{"compound": "WMoSi4", "system": "(010) film, about 8 Å thick ({001} on the underlying tetragonal axes), with Ge for the outermost Si", "method": "revPBE+SOC", "E_vac − E_F [eV]": 4.27}